Task: estimate the GW (G0W0@PBE) result for zinc-blende InP.
Answer: theoretical smallest direct gap 0.900 eV
When it is measured, the band gap is 1.29 eV (zincblende, 300 K).